When Au_{Si} in β-silicon nitride (defect charge -3, Au in a relaxed off-site position, scattering by free carriers excluded, 1e20 defects per cm³, mean over crystal directions) is calculated with PBEsol (partly with r2SCAN force constants) + T-matrix and Boltzmann transport (remark: the same calculation in r2SCAN missed its lab check on dopants that give free carriers; the defect's scattering is probably a little low; this method makes the pure crystal's conductivity far too high), the increase in inverse thermal conductivity at 300 K is 23 m K/kW.